Calculated properties

r²SCAN run on Sc2Ir3Al in Cmmm finished: volume-normalized absorption cross section of a small nanosphere in water (400–700 nm) = 18 μm²/μm³, volume-normalized absorption cross section of a small nanosphere in water (700–1350 nm) = 5.0 μm²/μm³
r²SCAN run on ScHfFeIr in F-43m finished: volume-normalized absorption cross section of a small nanosphere in water (400–700 nm) = 11 μm²/μm³, volume-normalized absorption cross section of a small nanosphere in water (700–1350 nm) = 6.1 μm²/μm³
r²SCAN run on Rb2Au3Tl in Pmma finished: volume-normalized absorption cross section of a small nanosphere in water (400–700 nm) = 24 μm²/μm³, volume-normalized absorption cross section of a small nanosphere in water (700–1350 nm) = 5.5 μm²/μm³
r²SCAN run on Heusler Pd2TiSn in Fm-3m finished: volume-normalized absorption cross section of a small nanosphere in water (400–700 nm) = 12 μm²/μm³, volume-normalized absorption cross section of a small nanosphere in water (700–1350 nm) = 6.5 μm²/μm³
r²SCAN run on Rh5GaAl2 in Pbam finished: volume-normalized absorption cross section of a small nanosphere in water (400–700 nm) = 14 μm²/μm³, volume-normalized absorption cross section of a small nanosphere in water (700–1350 nm) = 3.9 μm²/μm³
r²SCAN run on antiperovskite Mn3RhN in Pm-3m finished: volume-normalized absorption cross section of a small nanosphere in water (400–700 nm) = 14 μm²/μm³, volume-normalized absorption cross section of a small nanosphere in water (700–1350 nm) = 5.3 μm²/μm³
r²SCAN run on Ba2MgPd4Sb3 in P-4m2 finished: volume-normalized absorption cross section of a small nanosphere in water (400–700 nm) = 25 μm²/μm³, volume-normalized absorption cross section of a small nanosphere in water (700–1350 nm) = 8.3 μm²/μm³
r²SCAN run on SrNi4Al8 in I4/mmm finished: volume-normalized absorption cross section of a small nanosphere in water (400–700 nm) = 12 μm²/μm³, volume-normalized absorption cross section of a small nanosphere in water (700–1350 nm) = 5.7 μm²/μm³
r²SCAN run on Mg5Zn2Sn in I4/mcm finished: volume-normalized absorption cross section of a small nanosphere in water (400–700 nm) = 10 μm²/μm³, volume-normalized absorption cross section of a small nanosphere in water (700–1350 nm) = 2.4 μm²/μm³
r²SCAN run on Hf4ZnC2Bi in P-6m2 finished: volume-normalized absorption cross section of a small nanosphere in water (400–700 nm) = 20 μm²/μm³, volume-normalized absorption cross section of a small nanosphere in water (700–1350 nm) = 4.9 μm²/μm³
r²SCAN run on YAuSb in P63/mmc finished: volume-normalized absorption cross section of a small nanosphere in water (400–700 nm) = 13 μm²/μm³, volume-normalized absorption cross section of a small nanosphere in water (700–1350 nm) = 3.2 μm²/μm³
r²SCAN run on ZrV3C in Pnma finished: volume-normalized absorption cross section of a small nanosphere in water (400–700 nm) = 11 μm²/μm³, volume-normalized absorption cross section of a small nanosphere in water (700–1350 nm) = 4.6 μm²/μm³
r²SCAN run on LaInGe in Cmcm finished: volume-normalized absorption cross section of a small nanosphere in water (400–700 nm) = 13 μm²/μm³, volume-normalized absorption cross section of a small nanosphere in water (700–1350 nm) = 4.8 μm²/μm³
r²SCAN run on CaNi2Ga in R-3m finished: volume-normalized absorption cross section of a small nanosphere in water (400–700 nm) = 22 μm²/μm³, volume-normalized absorption cross section of a small nanosphere in water (700–1350 nm) = 6.7 μm²/μm³
r²SCAN run on Ca2MgZn4Ga3 in P-4m2 finished: volume-normalized absorption cross section of a small nanosphere in water (400–700 nm) = 16 μm²/μm³, volume-normalized absorption cross section of a small nanosphere in water (700–1350 nm) = 6.6 μm²/μm³
r²SCAN run on Fe2P-type Pt2Ge in P-62m finished: volume-normalized absorption cross section of a small nanosphere in water (400–700 nm) = 13 μm²/μm³, volume-normalized absorption cross section of a small nanosphere in water (700–1350 nm) = 3.8 μm²/μm³
r²SCAN run on Zr2PdGa8 in P4/mmm finished: volume-normalized absorption cross section of a small nanosphere in water (400–700 nm) = 13 μm²/μm³, volume-normalized absorption cross section of a small nanosphere in water (700–1350 nm) = 3.9 μm²/μm³
r²SCAN run on Zr3Ru4Sb in R-3m finished: volume-normalized absorption cross section of a small nanosphere in water (400–700 nm) = 7.4 μm²/μm³, volume-normalized absorption cross section of a small nanosphere in water (700–1350 nm) = 2.2 μm²/μm³
r²SCAN run on LaGa4Al in Cmcm finished: volume-normalized absorption cross section of a small nanosphere in water (400–700 nm) = 11 μm²/μm³, volume-normalized absorption cross section of a small nanosphere in water (700–1350 nm) = 2.4 μm²/μm³
r²SCAN run on YAu4ZnAl2 in R-3m finished: volume-normalized absorption cross section of a small nanosphere in water (400–700 nm) = 20 μm²/μm³, volume-normalized absorption cross section of a small nanosphere in water (700–1350 nm) = 2.9 μm²/μm³
r²SCAN run on Ta6Si5 in Ibam finished: volume-normalized absorption cross section of a small nanosphere in water (400–700 nm) = 12 μm²/μm³, volume-normalized absorption cross section of a small nanosphere in water (700–1350 nm) = 4.8 μm²/μm³
r²SCAN run on Sc3PtIn3Ge2 in P-62m finished: volume-normalized absorption cross section of a small nanosphere in water (400–700 nm) = 10 μm²/μm³, volume-normalized absorption cross section of a small nanosphere in water (700–1350 nm) = 4.0 μm²/μm³
r²SCAN run on Ba2AuZn4Ga3 in P-4m2 finished: volume-normalized absorption cross section of a small nanosphere in water (400–700 nm) = 19 μm²/μm³, volume-normalized absorption cross section of a small nanosphere in water (700–1350 nm) = 5.3 μm²/μm³
r²SCAN run on Ti4FeIr5 in P4/mmm finished: volume-normalized absorption cross section of a small nanosphere in water (400–700 nm) = 8.0 μm²/μm³, volume-normalized absorption cross section of a small nanosphere in water (700–1350 nm) = 5.7 μm²/μm³